Computed values

tetragonal CrCo3 (I4/mmm) by GGA-PBEsol (remark: doubtful) => D(E) averaged from about 0.2 eV below to about 0.2 eV above E_F 1.245 states/eV per atom, avg. Fermi velocity v_F 2.441 10⁵ m/s, spin polarisation in the vicinity of the Fermi level -21.40 %, largest atomic spin magnetic moment 0.961 Bohr magnetons